| Crystal | Symmetry | Theory | Result |
|---|---|---|---|
| orthorhombic SnSiO₄ | C222₁ | PBE | formation energy -2.00 eV/atom |
| trigonal BaSb₂O₆ | P-31m | r2SCAN | min. optical phonon freq. at Γ (imag. as negative) 91.84 1/cm |